When Sc2PSe (space group C2/m) is calculated with DFT (LDA), the volume per atom is 18.3 A^3/atom. When ordered In0.4Ga0.6P0.8As0.2 (space group R3m, rhombohedral) is calculated with DFT-HSE06, the electron band mass is 0.11 m_0. When Fe2Ni2Al (space group R-3m, rhombohedral) is calculated with DFT-PBEsol, the bulk elastic modulus is 187 GPa. When HgTl2SnI4 (space group C2/m, monoclinic) is calculated with BLYP (remark: doubtful: it relaxed to a cell whose proportions differ from the given one's by over 8%), the volume per atom is 50.6 A^3/atom.